Calculated properties

optB88-vdW//rev-vdW-DF2 run on MoONCl3* + H* → MoONCl2* + HCl* on the Mo/N-terminated β-Mo2N(001) surface (remark: the same calculation in rev-vdW-DF2 missed its lab check; the saddle is mainly another motion than the bond's breaking) finished: activation energy relative to the separately adsorbed reactants = 2.16 eV
optB88-vdW//rev-vdW-DF2 run on surface reaction CH3CHO* + O* ⟶ CH2CHO* + OH* on the Mo(110) slab (remark: the same calculation in rev-vdW-DF2 missed its lab check) finished: activation energy relative to the separately adsorbed reactants = 1.47 eV
RPBE//rev-vdW-DF2 run on surface reaction CH3C* + O* ⟶ CH2C* + OH* on the Ru(10-11) slab finished: activation energy relative to the separately adsorbed reactants = 1.61 eV
RPBE//rev-vdW-DF2 run on surface reaction AlH3Cl(ads) + NiCl(ads) → AlH2Cl(ads) + NiHCl(ads) on Al/Ni-terminated NiAl(110) finished: activation energy relative to the separately adsorbed reactants = 0.40 eV